Cu2Li14O9 [P-3]
functional: PET-OMat-S (machine-learned potential)
incompressibility: 83 GPa

InK2CsBr4 [I4/mmm]
functional: r²SCAN
conduction-band effective mass: 0.52 m_e

TaCa6O8 [I4/mmm], nitrogen on the oxygen site (NO) (6-fold site), 1 in every 16 substituted
functional: r²SCAN
a-axis length: 6.735 Å
cell length c: 9.528 Å
average of the 6 shortest interatomic distances from the doping site: 2.350 Å
relative change in mean atomic volume: 1.370 %

Ni2Fe [P-3m1], lithium on the nickel site (LiNi), 1 in every 18 substituted
functional: PBEsol+DMFT
largest long-lived d-shell local moment in the paramagnetic state: 1.981 Bohr magnetons
largest unscreened (instantaneous) d-shell local moment: 2.451 Bohr magnetons

Sr2Sb2Te [I4/mmm], (1 0 0) slab, 6.4 Å slab
functional: r²SCAN+SOC
work function: 3.8 eV

CdI2-type SiS2, gold on the silicon site (AuSi), 1 in every 9 substituted
functional: HSE06+D3(BJ)
calculated max. energy gap near E_F: 1.421 eV
calculated ε(lowest unoccupied) − ε(highest occupied): 0.000 eV

ScYLa2 [R3m], (11-20) slab, 3.5 Å slab
functional: PBEsol
work function: 2.8 eV

K2CsCl3 [Immm], (0 1 0) slab, 6.6 Å slab
functional: vdW-DF-C09
CBM depth below vacuum: 0.4 eV

TiHfSi [P31m], neutral vacant hafnium site (VHf), 27-atom supercell, referenced to the pure elements
functional: HSE06
remark: doubtful: it includes the strain energy of another functional's geometry
defect formation energy: 4.9 eV

Ba3Ru2NiO9 [P-3m1], Co substituting for Ru, 1 in 4
functional: r²SCAN
remark: not the ground state
a-axis length: 5.652 Å
cell length c: 6.934 Å
average of the 6 shortest interatomic distances from the doping site: 1.997 Å
relative change in mean atomic volume: -1.339 %

ZrLaBa2O6 [C2/m], neutral zirconium antisite on the barium site (ZrBa), 30-atom supercell, referenced to the pure elements
functional: WC
remark: doubtful: it includes the strain energy of another functional's geometry
defect formation energy: -4.4 eV

RuTaO4 [I4_1md]
functional: r²SCAN
calculated energy gap: 0.0 eV